Computed values

Compound; Symmetry; System; Functional; Remark; Result
PdTa; P4/mmm; (110)-oriented surface, 7.9 Å film; r²SCAN; -; "average nearest-neighbor distance 2.738 angstrom; distance between the top and bottom atomic planes of the slab 5.795 angstrom; shortest interatomic distance 2.732 angstrom"
BaSi2; P6/mmm; (10-11) surface, 8.7 Å film; r²SCAN; -; "average nearest-neighbor distance 2.723 angstrom; distance between the top and bottom atomic planes of the slab 6.712 angstrom; shortest interatomic distance 2.360 angstrom"
Al2InPd8; C2/m; (100)-oriented surface, 6.4 Å film; r²SCAN; -; "average nearest-neighbor distance 2.535 angstrom; distance between the top and bottom atomic planes of the slab 5.002 angstrom; shortest interatomic distance 2.405 angstrom"
FeMoV2; Fm-3m; (110)-oriented surface, 4.1 Å film; r²SCAN; -; "average nearest-neighbor distance 2.339 angstrom; distance between the top and bottom atomic planes of the slab 2.165 angstrom; shortest interatomic distance 2.299 angstrom"
potassium tetrachloridoferrate(III) (KFeCl4); P2_1/c; (001)-oriented surface, 4.9 Å film; HSE; -; "average nearest-neighbor distance 2.383 angstrom; distance between the top and bottom atomic planes of the slab 3.862 angstrom; shortest interatomic distance 2.190 angstrom"
TiV2Cr; P4/mmm; (110) surface, 8.3 Å film; r²SCAN; -; "average nearest-neighbor distance 2.429 angstrom; distance between the top and bottom atomic planes of the slab 6.133 angstrom; shortest interatomic distance 2.328 angstrom"
L12 CuAu3; -; (311)-oriented surface, 7.2 Å film; GGA-PBEsol; -; "average nearest-neighbor distance 2.626 angstrom; distance between the top and bottom atomic planes of the slab 5.780 angstrom; shortest interatomic distance 2.546 angstrom"
VMo4; R-3m; (0001) surface, 13.4 Å film; r²SCAN; -; "average nearest-neighbor distance 2.596 angstrom; distance between the top and bottom atomic planes of the slab 12.16 angstrom; shortest interatomic distance 2.440 angstrom"
thallium monochloride (TlCl); Fm-3m; (001)-oriented surface, 15.8 Å film; HSE; -; "average nearest-neighbor distance 3.124 angstrom; distance between the top and bottom atomic planes of the slab 12.96 angstrom; shortest interatomic distance 3.083 angstrom"
WScN3; P2_1/m; (001)-oriented surface, 7.5 Å film; HSE; -; "average nearest-neighbor distance 1.910 angstrom; distance between the top and bottom atomic planes of the slab 5.791 angstrom; shortest interatomic distance 1.801 angstrom"
NiAs-type BaO; P63/mmc; (11-20) surface, 15.0 Å film; HSE; -; "average nearest-neighbor distance 2.596 angstrom; distance between the top and bottom atomic planes of the slab 13.32 angstrom; shortest interatomic distance 2.500 angstrom"
MoCrCN; P3m1; (11-20)-oriented surface, 5.6 Å film; GGA-PBEsol; -; "average nearest-neighbor distance 1.934 angstrom; distance between the top and bottom atomic planes of the slab 4.042 angstrom; shortest interatomic distance 1.840 angstrom"
ZrPdAg; I4mm; (110) surface, 12.3 Å film; r²SCAN; -; "average nearest-neighbor distance 2.764 angstrom; distance between the top and bottom atomic planes of the slab 9.939 angstrom; shortest interatomic distance 2.671 angstrom"
ScCsGeBr6; P312; (11-20)-oriented surface, 14.0 Å film; r²SCAN; -; "average nearest-neighbor distance 2.702 angstrom; distance between the top and bottom atomic planes of the slab 13.01 angstrom; shortest interatomic distance 2.430 angstrom"
CmO2; Fm-3m; (311)-oriented surface, 9.7 Å film; GGA-PBEsol; -; "average nearest-neighbor distance 2.178 angstrom; distance between the top and bottom atomic planes of the slab 8.605 angstrom; shortest interatomic distance 1.968 angstrom"
Ba2SrS3; Immm; (010) surface, 9.3 Å film; HSE; -; "average nearest-neighbor distance 3.075 angstrom; distance between the top and bottom atomic planes of the slab 6.273 angstrom; shortest interatomic distance 3.000 angstrom"
Cu4Pt5Co; P4/mmm; (101)-oriented surface, 10.8 Å film; GGA-PBEsol; doubtful: the cells may differ in a second way, such as a distortion that only some of them made, so their differences needn't come from the stated change; "average nearest-neighbor distance 2.534 angstrom; distance between the top and bottom atomic planes of the slab 10.12 angstrom; shortest interatomic distance 2.459 angstrom"
La3CoGa3Sn2; P-62m; (10-10) surface, 19.2 Å film; r²SCAN; -; "average nearest-neighbor distance 2.731 angstrom; distance between the top and bottom atomic planes of the slab 17.58 angstrom; shortest interatomic distance 2.507 angstrom"
CaMnCl6; C2; sheet, 1 layer; r2SCAN+rVV10; -; "average nearest-neighbor distance 2.336 angstrom; separation of the outermost nuclei along the surface normal 2.688 angstrom; a-axis length 6.490 angstrom"
zirconium(IV) oxide (ZrO2); C2/m; (010)-oriented surface, 10.4 Å film; HSE; -; "average nearest-neighbor distance 2.016 angstrom; distance between the top and bottom atomic planes of the slab 8.864 angstrom; shortest interatomic distance 1.938 angstrom"
Zn3BeS4; I-42m; (100)-oriented surface, 7.8 Å film; HSE; -; "average nearest-neighbor distance 2.142 angstrom; distance between the top and bottom atomic planes of the slab 8.292 angstrom; shortest interatomic distance 2.017 angstrom"
V2Ti2C3; C2/m; (001)-oriented surface, 9.9 Å film; GGA-PBEsol; -; "average nearest-neighbor distance 1.991 angstrom; distance between the top and bottom atomic planes of the slab 8.209 angstrom; shortest interatomic distance 1.897 angstrom"
Pb3S2Se; Immm; (100)-oriented surface, 6.3 Å film; r²SCAN; -; "average nearest-neighbor distance 2.904 angstrom; distance between the top and bottom atomic planes of the slab 4.289 angstrom; shortest interatomic distance 2.871 angstrom"
YCo2Si2; I4/mmm; (100) surface, 5.7 Å film; r²SCAN; -; "average nearest-neighbor distance 2.361 angstrom; distance between the top and bottom atomic planes of the slab 3.975 angstrom; shortest interatomic distance 2.176 angstrom"
CoI3; C2/m; free-standing 2D crystal, 3 layers; r2SCAN+rVV10; -; "average nearest-neighbor distance 2.590 angstrom; separation of the outermost nuclei along the surface normal 15.90 angstrom; avg. interlayer spacing 6.481 angstrom"
BaFeRhAs2; I-4m2; (100) surface, 6.0 Å film; r²SCAN; -; "average nearest-neighbor distance 2.568 angstrom; distance between the top and bottom atomic planes of the slab 4.484 angstrom; shortest interatomic distance 2.323 angstrom"
rubidium hexafluorohafnate(IV) (Rb2HfF6); P-3m1; (11-20)-oriented surface, 12.2 Å film; r²SCAN; -; "average nearest-neighbor distance 2.173 angstrom; distance between the top and bottom atomic planes of the slab 11.71 angstrom; shortest interatomic distance 1.950 angstrom"
Bi8Pd3Pt; R-3; (0001)-oriented surface, 7.8 Å film; r²SCAN; -; "average nearest-neighbor distance 2.820 angstrom; distance between the top and bottom atomic planes of the slab 7.491 angstrom; shortest interatomic distance 2.769 angstrom"
TaPdZn2; P4/mmm; (110) surface, 8.1 Å film; r²SCAN; -; "average nearest-neighbor distance 2.629 angstrom; distance between the top and bottom atomic planes of the slab 6.254 angstrom; shortest interatomic distance 2.593 angstrom"
CrAgTe2; R-3m; (10-10)-oriented surface, 4.5 Å film; r²SCAN; -; "average nearest-neighbor distance 2.665 angstrom; distance between the top and bottom atomic planes of the slab 3.654 angstrom; shortest interatomic distance 2.642 angstrom"
Sn4PSe3; I4/mmm; (100)-oriented surface, 5.8 Å film; r²SCAN; -; "average nearest-neighbor distance 2.695 angstrom; distance between the top and bottom atomic planes of the slab 3.053 angstrom; shortest interatomic distance 2.644 angstrom"
RhPd3As8; R-3; (0001) surface, 3.5 Å film; r²SCAN; -; "average nearest-neighbor distance 2.534 angstrom; distance between the top and bottom atomic planes of the slab 1.583 angstrom; shortest interatomic distance 2.508 angstrom"